Simulation summary

We ran r²SCAN on a self-supporting film (orientation (001), thickness 1.14 nm) of TaP (tantalum monophosphide) in I41md (8-atomic-layer asymmetric slab, ordered F adsorption on the Ta-terminated top side at 9 × 10¹⁴ atoms/cm², 300 K, conduction along the low-conductance in-plane <100> axis) (remark: not checked against measurements; for the clean film: magnetic here, unlike the bulk, perhaps spuriously; for the clean film: functionals differ widely on its moments) and found that its ratio to the clean film's ballistic conductance (along the same crystal direction) is 0.809.